Simulation summary

Task: estimate the HSE result for a N$_{i}$-Ti$_{Hf}$ pair in baddeleyite-type HfO$_{2}$ (net spin moment: 1 μB for charge 0, 0 μB for charge -1) (remark: one charge is never the lowest (negative U); such energies were too low in their lab check).
Answer: vertical emission energy for recombination of a conduction band electron with the defect in charge state 0 1.60 eV and vertical photoionization energy for electron emission from charge state -1 4.64 eV